Simulation summary

crystal; system; functional; remark; result
interstitial B at the Σ5 (310)[001] symmetric tilt grain boundary in bcc Mo; one B per 0.31 nm² of grain boundary, 0 K tensile test along the boundary normal without Poisson contraction, 52-site bicrystal, smallest width 5.2 Å, boundary separation 13 Å, strain referenced to the pristine bicrystal length, tensile positive; RPBE; -; normal stress σ_n (ε = 15.75%) 28.4 GPa
Sb solute occupying a host-atom site in the Σ5 (210)/[001] symmetric tilt GB of fcc Cu; one Sb per 0.14 nm² of grain boundary, 0 K tensile test along the boundary normal without Poisson contraction, 30-site bicrystal, smallest width 3.6 Å, boundary separation 12 Å, strain referenced to the pristine bicrystal length, tensile positive; r2SCAN; -; "normal stress σ_n (ε = 18%) 13.4 GPa; normal stress σ_n (ε = 18.75%) 13.7 GPa"
interstitial B at the Σ7 (321)[-111] symmetric tilt grain boundary in bcc W; one B per 0.38 nm² of grain boundary, 0 K tensile test along the boundary normal without Poisson contraction, 60-site bicrystal, smallest width 5.5 Å, boundary separation 13 Å, strain referenced to the pristine bicrystal length, tensile positive; RPBE; not fully relaxed; "normal stress σ_n (ε = 16.5%) 22.4 GPa; normal stress σ_n (ε = 18%) 23.5 GPa"